Calculated properties

PBEsol gives cleavage through a sheet of Bi on Co sites in the (0001) plane of Co [P63/mmc] (4.78 Bi per nm² or 1 per 4 primitive cells of the plane, neutral cell, cut between atomic planes 1.98 Å apart) (remark: not checked against measurements) a change in the rigid work of separation per Bi atom (from the pure crystal's) of -1.98 eV, a peak traction (in rigid separation) of 26.5 GPa and a relative change in the peak traction (from the pure crystal's) of -26.9 %.